[r²SCAN+rVV10] SrBi2O4 (space group C2/m): m*_DOS,e = 1.16 mₑ, effective electron mass mn* in the direction of lowest mass = 0.26 mₑ, maximum directional electron effective mass = 4.67 mₑ, energy separation to the next conduction band at the CBM = 0.42 eV, hole DOS mass = 4.57 mₑ, smallest principal effective mass of holes = 1.15 mₑ
[r²SCAN+rVV10] vacancy-ordered double perovskite cesium hafnium bromide: m*_DOS,e = 6.80 mₑ, effective electron mass mn* in the direction of lowest mass = 1.77 mₑ, maximum directional electron effective mass = 1.77 mₑ, energy separation to the next conduction band at the CBM = 0.57 eV, hole DOS mass = 6.31 mₑ, smallest principal effective mass of holes = 1.67 mₑ